DFT results

Compound; System; Functional; Remark; Result
the reaction C2H6* → 2 CH3* on Co/Si-terminated CoSi(100); -; rev-vdW-DF2; not checked against measurements; reaction energy (each species adsorbed separately) -0.02 eV
reaction MoOCl4* + SiH3* → MoOCl3* + SiH3Cl* on Mo/Si-terminated tetragonal MoSi2(110); -; rev-vdW-DF2; this method puts whole depositions too far uphill; reaction energy (each species adsorbed separately) -0.64 eV
otherwise H-covered Si(001)-2×1, with its top three layers of Ge; reaction Cl* + H* → HCl(g) (recombinative desorption) at neighbouring atoms of two dimers in one row (Ge-Cl and Ge-H), 2.36 nm² cell; HSE06-D3(BJ)//r2SCAN+rVV10 with a ωB97M-V cluster correction; not checked against measurements; reaction energy (to the separated products) 2.47 eV
bare Ru(0001); "reaction Br* + H* → HBr (ligand's removal by adsorbed hydrogen; following HBr → Br* + H*), 1.01 nm² cell"; RPBE//r2SCAN+rVV10; not checked against measurements; "reaction energy (to the separated products) 1.97 eV; reaction energy (to the adsorbed products, before desorption) 2.03 eV; desorption energy of the gaseous product -0.06 eV"
the reaction AlCl2* → AlCl* + Cl* on Rh(211); -; optB88-vdW//rev-vdW-DF2; this method puts whole depositions too far uphill; reaction energy (each species adsorbed separately) -0.41 eV
amorphous Al2O3 surface with an OH density of 7.2 nm⁻²; "reaction MoOF4 → MoOF3* + F* at a full inhibitor layer of (dimethylamino)trimethylsilane (bound by SiMe3(NMe2) + H* → SiC3H9* + C2H7N; 2.7 per nm²), 1.11 nm² cell"; rev-vdW-DF2//r2SCAN+rVV10; "not checked against measurements; one patch of a glass that a learned potential made; the slab has a lower form"; reaction energy (from the separated reactants to the adsorbed products) 0.04 eV
AlBr2(a) → AlBr(a) + Br(a) on the W(110) facet; -; optB88-vdW//rev-vdW-DF2; "this method puts whole depositions too far uphill; a bond is so stretched that an adsorbate may be little more than its pieces"; reaction energy (each species adsorbed separately) -0.38 eV
clean Mo(110) surface; "reaction [C4H9S]* + GaMe3 → Me* + [C4H9S]GaMe2 (GaMe3 = trimethylgallium) at a full inhibitor layer of butanethiol (bound by BuSH → C4H9S* + ½ H2; 5.9 per nm²), less one molecule per cell,, 1.54 nm² cell"; r2SCAN+rVV10; not checked against measurements; reaction energy (from the separated reactants to the separated products) 1.11 eV